DFT results

[HSE] trigonal ordered Ge0.6875Si0.3125 (P3m1, no. 156): calculated lowest direct band-gap energy E_dir = 0.887 eV
[PBE0+SOC] orthorhombic LaCuHfS4 (Imma, no. 74): calculated lowest direct band-gap energy E_dir = 1.924 eV